Computed values

2L-HgI$_2$; r²SCAN+rVV10 (remark: this method failed a lab check: normal stiffness); layer-breathing force constant per unit area (K$_z$): 27.8 GPa/nm